Computed values

InSbTe$_{3}$, neutral Te vacancy defect (Vac$_\text{Te}$) (next to 3 In and 3 Sb) in a sheet, 20-atom supercell, elemental reference states | PET-MAD-S 1.6 (machine-learned potential) | formation enthalpy: 1.21 eV